Relaxed structures from a DFT study of P on S's site in ZnS (F-43m)

They can include metastable forms, forms that only their symmetry keeps from distorting, and reference structures, such as a clean host or a free molecule. Many lattices were held, and may come from another functional. Learned potentials proposed many of the starting structures, and made any amorphous part.

A supercell with the defect (1 P, 31 S and 32 Zn atoms, charge +3), relaxed in r2SCAN:
64
Lattice="0 10.7803 0 -10.7803 0 0 0 0 10.7803" pbc="T T T"
Zn -2.777 2.282 0.201
P -2.323 4.571 0.364
S -3.486 6.235 1.125
S -9.406 1.348 1.312
S -6.704 4.043 1.325
S -9.571 6.648 1.285
S -6.808 9.369 1.322
S -1.334 9.421 1.343
S -4.21 1.186 1.459
Zn -8.123 5.391 2.59
Zn -5.465 2.682 2.724
Zn -10.752 8.092 2.668
Zn -2.688 10.717 2.689
Zn -8.084 10.777 2.693
Zn -10.464 2.409 2.985
Zn -5.692 8.366 2.991
Zn -2.9 5.608 3.268
S -1.386 1.362 4.002
S -9.379 4.069 4.04
S -6.766 6.678 4.007
S -9.426 9.434 4.024
S -6.759 1.335 4.077
S -4.106 3.966 4.127
S -1.256 6.799 4.146
S -4.014 9.411 4.058
Zn -10.759 0.033 5.354
Zn -5.376 0.002 5.402
Zn -8.074 2.698 5.44
Zn -2.651 2.696 5.439
Zn -10.697 5.386 5.443
Zn -5.44 5.385 5.432
Zn -8.067 8.101 5.377
Zn -2.658 8.14 5.472
S -3.985 1.319 6.745
S -9.443 1.362 6.745
S -1.295 4.046 6.712
S -9.346 6.749 6.724
S -4.085 6.782 6.678
S -6.725 9.446 6.727
S -1.33 9.543 6.71
S -6.731 4.053 6.803
Zn -5.551 2.451 7.898
Zn -2.568 5.575 7.874
Zn -10.627 8.255 7.926
Zn -8.074 0.013 8.067
Zn 0 2.696 8.098
Zn -8.102 5.401 8.144
Zn -5.406 8.095 8.077
Zn -2.685 10.759 8.149
S -1.26 6.961 9.155
S -9.475 4.056 9.447
S -9.371 9.461 9.435
S -6.74 1.35 9.467
S -1.34 1.35 9.496
S -3.681 4.21 9.461
S -6.706 6.734 9.455
S -4.054 9.4 9.451
Zn -0.145 5.496 10.529
Zn -2.538 8.139 10.64
Zn -5.437 5.305 10.69
Zn -8.095 2.743 10.769
Zn -8.175 7.988 10.776
Zn -10.755 10.736 10.777
Zn -5.454 10.683 10.757

A supercell with the defect (1 P, 31 S and 32 Zn atoms, charge +3), relaxed in HSE06:
64
Lattice="0 10.7803 0 -10.7803 0 0 0 0 10.7803" pbc="T T T"
Zn -2.777 2.283 0.213
P -2.326 4.582 0.35
S -3.478 6.226 1.117
S -9.409 1.349 1.312
S -6.703 4.041 1.321
S -9.57 6.649 1.286
S -6.81 9.367 1.323
S -1.333 9.42 1.343
S -4.213 1.181 1.466
Zn -8.119 5.39 2.584
Zn -5.469 2.679 2.724
Zn -10.752 8.092 2.67
Zn -2.686 10.712 2.691
Zn -8.085 10.778 2.692
Zn -10.473 2.419 2.978
Zn -5.692 8.361 2.989
Zn -2.9 5.603 3.267
S -1.388 1.362 4.001
S -9.378 4.072 4.038
S -6.767 6.672 4.007
S -9.427 9.434 4.025
S -6.761 1.333 4.08
S -4.109 3.961 4.127
S -1.258 6.798 4.147
S -4.014 9.409 4.059
Zn -10.759 0.034 5.356
Zn -5.371 0.005 5.404
Zn -8.072 2.703 5.44
Zn -2.655 2.692 5.438
Zn -10.699 5.383 5.442
Zn -5.442 5.379 5.431
Zn -8.066 8.1 5.374
Zn -2.659 8.142 5.471
S -9.444 1.365 6.745
S -1.297 4.043 6.711
S -9.348 6.747 6.723
S -4.089 6.782 6.674
S -6.726 9.447 6.724
S -1.332 9.544 6.712
S -3.983 1.318 6.751
S -6.731 4.053 6.808
Zn -5.547 2.455 7.907
Zn -2.569 5.576 7.867
Zn -10.625 8.257 7.922
Zn -8.073 0.017 8.064
Zn -0.003 2.695 8.102
Zn -8.103 5.404 8.144
Zn -5.408 8.097 8.074
Zn -2.682 10.759 8.156
S -1.263 6.961 9.153
S -9.474 4.056 9.447
S -9.37 9.462 9.434
S -6.74 1.348 9.471
S -1.343 1.353 9.502
S -3.673 4.216 9.466
S -6.705 6.736 9.455
S -4.055 9.398 9.454
Zn -0.132 5.504 10.524
Zn -2.535 8.14 10.641
Zn -5.433 5.309 10.691
Zn -8.097 2.741 10.768
Zn -8.172 7.99 10.774
Zn -10.754 10.738 10.774
Zn -5.455 10.681 10.759

A supercell with the defect (1 P, 31 S and 32 Zn atoms, charge +3), relaxed in PBEsol:
64
Lattice="0 10.7803 0 -10.7803 0 0 0 0 10.7803" pbc="T T T"
Zn -2.782 2.289 0.193
P -2.301 4.57 0.339
S -3.476 6.23 1.106
S -9.402 1.343 1.316
S -6.704 4.042 1.322
S -9.565 6.655 1.284
S -6.81 9.376 1.327
S -1.331 9.422 1.342
S -4.208 1.186 1.459
Zn -8.121 5.389 2.587
Zn -5.467 2.678 2.722
Zn -10.755 8.091 2.669
Zn -2.685 10.718 2.687
Zn -8.087 10.774 2.701
Zn -10.451 2.391 3.007
Zn -5.709 8.379 3.013
Zn -2.9 5.603 3.249
S -1.385 1.351 4.015
S -9.373 4.07 4.046
S -6.776 6.677 4.015
S -9.43 9.431 4.029
S -6.759 1.334 4.079
S -4.108 3.964 4.124
S -1.262 6.799 4.144
S -4.017 9.424 4.063
Zn -10.759 0.027 5.365
Zn -5.378 0.006 5.411
Zn -8.07 2.698 5.442
Zn -2.656 2.696 5.439
Zn -10.704 5.384 5.441
Zn -5.435 5.385 5.427
Zn -8.071 8.102 5.38
Zn -2.665 8.14 5.464
S -3.985 1.319 6.748
S -9.443 1.363 6.747
S -1.297 4.046 6.712
S -9.352 6.747 6.724
S -4.089 6.788 6.675
S -6.729 9.446 6.729
S -1.334 9.535 6.713
S -6.73 4.056 6.8
Zn -5.559 2.45 7.901
Zn -2.573 5.578 7.868
Zn -10.628 8.253 7.927
Zn -8.077 0.014 8.067
Zn -0.002 2.698 8.1
Zn -8.099 5.405 8.141
Zn -5.409 8.097 8.078
Zn -2.685 10.756 8.15
S -1.263 6.96 9.152
S -9.469 4.056 9.441
S -3.684 4.215 9.444
S -9.373 9.461 9.435
S -6.745 1.344 9.47
S -1.339 1.348 9.492
S -6.706 6.735 9.455
S -4.054 9.399 9.452
Zn -0.127 5.509 10.516
Zn -2.534 8.138 10.64
Zn -5.426 5.305 10.69
Zn -8.097 2.741 10.771
Zn -8.167 7.994 10.776
Zn -10.755 10.739 10.778
Zn -5.452 10.683 10.76

A supercell with the defect (1 P, 31 S and 32 Zn atoms, charge +3), relaxed in RPBE:
64
Lattice="0 10.7803 0 -10.7803 0 0 0 0 10.7803" pbc="T T T"
Zn -2.776 2.274 0.24
P -2.334 4.577 0.389
S -3.509 6.255 1.13
S -9.408 1.351 1.304
S -6.704 4.041 1.321
S -9.58 6.641 1.286
S -6.811 9.358 1.317
S -1.331 9.419 1.339
S -4.229 1.167 1.473
Zn -8.121 5.391 2.579
Zn -5.478 2.676 2.725
Zn -10.75 8.094 2.667
Zn -2.684 10.708 2.688
Zn -8.083 10.777 2.688
Zn -10.485 2.442 2.956
Zn -5.665 8.342 2.968
Zn -2.89 5.588 3.265
S -1.393 1.372 3.986
S -9.377 4.077 4.037
S -6.76 6.666 3.997
S -9.426 9.435 4.022
S -6.764 1.331 4.084
S -4.109 3.949 4.123
S -1.249 6.795 4.142
S -4.004 9.402 4.06
Zn -10.761 0.045 5.341
Zn -5.363 0.004 5.402
Zn -8.07 2.707 5.446
Zn -2.65 2.692 5.44
Zn -10.696 5.382 5.447
Zn -5.439 5.374 5.426
Zn -8.055 8.1 5.362
Zn -2.65 8.131 5.476
S -9.448 1.368 6.744
S -1.297 4.045 6.715
S -9.339 6.749 6.719
S -4.091 6.778 6.676
S -6.724 9.449 6.72
S -1.328 9.551 6.709
S -3.975 1.318 6.753
S -6.726 4.057 6.817
Zn -5.51 2.483 7.934
Zn -2.577 5.57 7.881
Zn -10.617 8.261 7.916
Zn -8.066 0.026 8.058
Zn -0.003 2.698 8.105
Zn -5.409 8.098 8.07
Zn -8.106 5.405 8.152
Zn -2.679 10.759 8.164
S -1.259 6.961 9.154
S -9.363 9.467 9.431
S -6.736 1.358 9.469
S -1.342 1.363 9.509
S -9.482 4.06 9.455
S -3.688 4.192 9.466
S -6.705 6.741 9.455
S -4.056 9.396 9.451
Zn -0.16 5.488 10.545
Zn -2.544 8.133 10.646
Zn -5.437 5.308 10.687
Zn -5.465 10.675 10.749
Zn -8.097 2.745 10.766
Zn -8.183 7.981 10.775
Zn -10.754 10.735 10.771
